First-principles data

Compound & Symmetry & Method & Calculated bandgap energy [eV] \\
\hline
Sr6RhRu2O12 & C2/m & hybrid DFT (HSE06) & 0.77 \\